Calculated properties

Formula & Space group & Theory & Result \\
\hline
KMnGeF7 & Imma & a learned potential, harmonic, on a structure that the potential relaxed and DFT didn't & lowest zone-center optical phonon frequency (MLIP, imaginary shown as negative) 34 1/cm; ω_max(Γ) (MLIP, no LO-TO splitting) 658 1/cm; minimum phonon frequency over cell-doubling q-points with a machine-learned interatomic potential (negative values denote imaginary frequencies) -37 1/cm; frequency of the most unstable phonon mode with a machine-learned interatomic potential (negative, or 0 if all modes are stable) -37 1/cm; MLIP maximum phonon frequency 680 1/cm \\
Cs2CrO3 & C2/c & a learned potential, harmonic, on a structure that the potential relaxed and DFT didn't & lowest zone-center optical phonon frequency (MLIP, imaginary shown as negative) 49 1/cm; ω_max(Γ) (MLIP, no LO-TO splitting) 749 1/cm; minimum phonon frequency over cell-doubling q-points with a machine-learned interatomic potential (negative values denote imaginary frequencies) 21 1/cm; frequency of the most unstable phonon mode with a machine-learned interatomic potential (negative, or 0 if all modes are stable) 0 1/cm; MLIP maximum phonon frequency 768 1/cm; ⟨ωph⟩ (ML potential) 275 1/cm \\
RbBaGdH6 & P-6 & PET-OMat, harmonic (on a structure that the potential relaxed and DFT didn't) & lowest zone-center optical phonon frequency (MLIP, imaginary shown as negative) 55 1/cm; ω_max(Γ) (MLIP, no LO-TO splitting) 1045 1/cm; minimum phonon frequency over cell-doubling q-points with a machine-learned interatomic potential (negative values denote imaginary frequencies) 48 1/cm; frequency of the most unstable phonon mode with a machine-learned interatomic potential (negative, or 0 if all modes are stable) 0 1/cm; MLIP maximum phonon frequency 1071 1/cm; ⟨ωph⟩ (ML potential) 561 1/cm \\
NaNi2BeAs & I4/mmm & PET-OMat, harmonic (on a structure that the potential relaxed and DFT didn't) & lowest zone-center optical phonon frequency (MLIP, imaginary shown as negative) 93 1/cm; ω_max(Γ) (MLIP, no LO-TO splitting) 462 1/cm; minimum phonon frequency over cell-doubling q-points with a machine-learned interatomic potential (negative values denote imaginary frequencies) 31 1/cm; frequency of the most unstable phonon mode with a machine-learned interatomic potential (negative, or 0 if all modes are stable) 0 1/cm; MLIP maximum phonon frequency 462 1/cm; ⟨ωph⟩ (ML potential) 228 1/cm \\